Simulation summary

Ba3InSe4Cl (I4/mcm), neutral Ba vacancy (14-fold site), 36-atom cell / PBEsol+D3 (remark: doubtful: the moment doesn't fit the electron count, so bands are partly filled on this k-mesh) / computed largest energy gap near the Fermi level: 2.425 eV / computed HOMO-LUMO gap: 0.000 eV
Al1 In2 Mg9 (P4/mmm), magnesium-site gallium (site 1 of 4), 1 out of 36 / LDA / ΔE$_{sub}$: -0.13 eV
LaYO3 (P-6m2), neutral La vacancy, 30-atom cell / vdW-DF2 / computed largest energy gap near the Fermi level: 2.298 eV / computed HOMO-LUMO gap: 0.000 eV
Ag1 Mg4 Y5 (P4/mmm), neutral missing magnesium atom (8-fold site), 40-atom supercell / r2SCAN+D3(BJ)-ATM / density of electronic states g(E) within roughly 0.4 eV on either side of the Fermi level: 0.956 states/eV per atom
Zr3TaS8 (R-3m), neutral S interstitial, 24-atom cell / HSE06+D3(BJ) / density of electronic states g(E) within roughly 0.4 eV on either side of the Fermi level: 0.277 states/eV per atom
Bi3 Se4 (R$\bar{3}$m), bismuth-site calcium (site 2 of 2), 1 out of 12 / r2SCAN+D3(BJ)-ATM / ΔE$_{sub}$: -4.06 eV
Al2 C2 Hf1 Zr3 (P3m1), carbon-site germanium (next to 6 Zr), 1 out of 8 / HSE06 (remark: doubtful: it includes the strain energy of another functional's geometry) / ΔE$_{sub}$: 3.21 eV
Cd3HgTe4 (Pmm2), Au substituting for Cd (site 2 of 2), 1 in 12 / HSE06 / computed largest energy gap near the Fermi level: 0.820 eV / computed HOMO-LUMO gap: 0.000 eV [observed: Cd0.75Hg0.25Te (alloy, F-43m): optical gap 1.15 eV (film, electrodeposited as x = 0.72, annealed at 300 C with Hg loss, optical absorption)]
S4 Te3 Zn7 (R3m), zinc-site cadmium (site 7 of 7), 1 out of 21 / r2SCAN+SOC / computed largest energy gap near the Fermi level: 0.245 eV / computed HOMO-LUMO gap: 0.245 eV
Ba2 Bi5 Ga1 (I4mm), gallium-site aluminum, 1 out of 4 / SG4 (remark: doubtful) / density of electronic states g(E) within roughly 0.4 eV on either side of the Fermi level: 0.504 states/eV per atom
Sb1 Sc1 Se2 Te1 (P1), antimony-site tin (next to 6 Se), 1 out of 6 / rVV10 / a-axis lattice constant: 4.048 Å / unit cell dimension b: 7.151 Å / cell parameter along the c axis: 10.09 Å / mean distance between the dopant and its 6 nearest neighbours: 2.935 Å / atomic volume change ΔΩ/Ω$_{0}$: -0.374 %
Na2HgF4 (C2/m), (001) surface, 15.3 Å film / HSE06 / computed direct gap E$_{g}$,dir: 4.372 eV
(100) N1 O1 Sb1 Th2 surface (I$\bar{4}$m2), 10.0 Å thick film / LDA / work function: 3.04 eV
(001) Ge1 Ti1 V1 surface (I4/mmm), 13.8 Å thick film / PBEsol / γ$_{surf}$: 1.86 J/m2
(001) Cd3 Cl2 O2 surface (P2$_{1}$/c), 6.0 Å thick film / PBEsol / ionisation energy: 6.55 eV
CaYSe2F (P4/nmm), neutral Se vacancy (next to 1 Y), 30-atom cell, from the pure elements / r2SCAN / E$_{f}$: 2.86 eV